First-principles data

monoclinic hafnium oxide, osmium incorporated on the hafnium sublattice (OsHf), charge -3, spin 1/2, about C1 symmetry, nucleus: O with 1 Os at 2.01 Å and 3 Hf at 2.07 to 2.22 Å, 2.01 Å from the atom with the most spin by DD-PBE0 on HSE06 geometries (remark: this charge is never the stable one) => ¹⁷O A_iso 0.30 MHz, ¹⁷O dipolar hyperfine coupling T (A∥ = a_iso + 2T) -7.39 MHz, spin density integrated over the atom's Voronoi cell 0.059 electrons
α-Al2O3 [R-3c], Hf on Al's site next to a vacancy of Al, charge 0, spin 1, about C1 symmetry, nucleus: O with 4 Al at 1.85 to 2.08 Å, 2.29 Å from the atom with the most spin by PBEsol on HSE06 geometries => ¹⁷O A_iso -12.1 MHz, ¹⁷O dipolar hyperfine coupling T (A∥ = a_iso + 2T) -12.8 MHz, quadrupolar coupling constant χ of oxygen-17 3.35 MHz, spin density integrated over the atom's Voronoi cell 0.156 electrons